Computed values

r2SCAN+U+rVV10 run on Mo2O2BrCl5 (P21) finished: E_f = -1.22 eV atom⁻¹
r2SCAN+rVV10 run on Zn2Nb2Se5 (P1, No. 1) finished: E_f = -0.89 eV atom⁻¹
DFT-r2SCAN run on GdNbSiN4 (Pna2_1, No. 33) finished: E_f = -1.34 eV atom⁻¹
r2SCAN+rVV10 run on AgNiPS4 (P1, No. 1) finished: E_f = -0.32 eV atom⁻¹
r2SCAN+U+rVV10 run on CuSi2O5 (P2/m, No. 10) finished: E_f = -2.46 eV atom⁻¹
DFT-r2SCAN run on ZnRu2O5 (Cmcm, No. 63) finished: E_f = -1.09 eV atom⁻¹
DFT-HSE06 run on LaMnF6 (C2/c, No. 15) finished: E_f = -3.52 eV atom⁻¹
r2SCAN+rVV10 run on Rh5As4P (P21/c) finished: E_f = -0.44 eV atom⁻¹
DFT-r2SCAN run on YGaO2 (P2_1/m, No. 11) finished: E_f = -2.74 eV atom⁻¹
r2SCAN+rVV10 run on Si3As2Se3 (P-1, No. 2) finished: E_f = -0.24 eV atom⁻¹
DFT-r2SCAN run on Sn7Ge3 (P2_1, No. 4) finished: E_f = 0.04 eV atom⁻¹
DFT-r2SCAN run on BaB3C2N (Cmcm) finished: E_f = -0.64 eV atom⁻¹